Simulation summary

HSE06 run on BaZnO2 (space group Pna21, #33) finished: theoretical minimum direct band gap = 3.82 eV, theoretical fundamental gap including spin–orbit effects = 3.76 eV
HSE06 run on Ca3Gd4O9 (space group R3, #146) finished: theoretical minimum direct band gap = 5.21 eV